{"compound": "a-InGaZnO4", "system": "O atom (bonded to 2 In and 1 Ga; 3.08 Å from the defect) at interstitial H (charge +1; as a hydroxyl; nearest metals Zn at 2.5 Å, In at 2.6 Å, Ga at 3.0 Å, In at 3.0 Å and In at 3.2 Å)", "method": "HSE06 on r²SCAN geometries", "remark": "such values missed their lab check; a learned potential made the glass; includes a lasting rearrangement of the glass", "NQCC C_Q for ¹⁷O [MHz]": 4.70}